First-principles data

the reaction RhCl(PF3)2* → Rh(PF3)2* + Cl* on Rh(211) precovered with 11.2 H per nm², 1.78 nm² cell by optB88-vdW//rev-vdW-DF2 (remark: the same calculation in rev-vdW-DF2 missed its lab check on clean surfaces' barriers; no saddle, as the path falls straight to the products; a reactant or product has no intact minimum) => energy of the proposed path's top relative to the gas-phase reactant -3.43 eV
3C-SiC in F-43m, #216, Si-site Pt, 3C polytype, charge 0, spin 1, about Cs symmetry, nucleus: Si with 4 C at 1.84 to 1.88 Å, 3.13 Å from the atom with the most spin by DD-PBE0 on HSE06 geometries (remark: the ground state is unsure) => net spin on the atom (in its Voronoi cell) 0.026 electrons
MoSi2(110) surface step SiIOH(a) → SiOH(a) + I(a) (tetragonal phase, Mo/Si-terminated) by harmonic transition-state theory on optB88-vdW//rev-vdW-DF2 (remark: the same calculation in rev-vdW-DF2 missed its lab check on barriers; the saddle has no imaginary mode on a rigid slab) => log10 of the forward rate constant in s⁻¹ (200 °C) 12.4, log10 of the forward rate constant in s⁻¹ (300 °C) 12.4, log10 of the forward rate constant in s⁻¹ (400 °C) 12.4, log10 of the backward rate constant in s⁻¹ (300 °C, per site at unit coverages) 10.7
the reaction AlH(CH3)2* + CuCl* → AlH(CH3)2Cl* + Cu* on Al/Cu-terminated θ-CuAl2(101) by r2SCAN+rVV10//rev-vdW-DF2 (remark: the same calculation in rev-vdW-DF2 missed its lab check; further bonds break past the saddle) => activation barrier from the separately adsorbed reactants 0.26 eV